We ran rev-vdW-DF2 on the reaction BHCl2* → BHCl* + Cl* on Mo(111) (remark: this method missed its lab check; a reactant or product has no intact minimum; further bonds break past the saddle) and found that its activation barrier relative to the adsorbed reactant is 0.11 eV and its saddle-point energy with respect to the gaseous reactant is -2.40 eV.
When CH₃CH₂CH₃(ads) → CH₃CH₂CH₂(ads) + H(ads) on Al₃Sc(111) with mixed Al/Sc termination is calculated with r2SCAN+rVV10//rev-vdW-DF2 (remark: the same calculation in rev-vdW-DF2 missed its lab check), the activation barrier relative to the adsorbed reactant is 1.40 eV and the saddle-point energy with respect to the gaseous reactant is 1.00 eV.
When silicon incorporated on the gallium sublattice (Si_Ga) in monoclinic indium gallium zinc oxide (P2/m) (Ga and Zn ordered in rows, charge +1, Cs symmetry, local vibrational mode: the 3rd highest of 4, mainly a stretch of O-Si) is calculated with r2SCAN meta-GGA (remark: its lab check passed, but had no case like this), the change in harmonic wavenumber when the defect's silicon-28 atom is replaced by silicon-30 is -2.4 cm^-1.
When cubic titanium(III) nitride (Fm3̄m) ([111] compression with full transverse and shear relaxation) is calculated with r2SCAN meta-GGA, the strain perpendicular to both the compression axis and [11̄0] at 21% axial shortening is 8.2 % and the strain perpendicular to both the compression axis and [11̄0] at 22% axial shortening is 8.9 %.